{"formula": "rubidium indium sulfide (RbInS₂)", "sg": "C2/c", "xc": "GGA-PBEsol", "formation energy per atom [eV per atom]": -1.0}